* AuAl2 (#225), phosphorus trapped by the gold vacancy, P coordinated by 8 Al: RPBE on rescaled r²SCAN geometries (remark: not checked against measurements; the lowest interstitial has a host atom off its site, which may take a high barrier to reach; in the undisturbed crystal it would dissolve less, bind to vacancies more strongly and perhaps move faster) binding energy Eb between the vacancy and the P interstitial (zero-point vibrations omitted, positive if binding is favourable) 3.26 eV, P–vacancy binding energy (relative to interstitial P, positive for attraction, with r2SCAN ZPE correction) 3.26 eV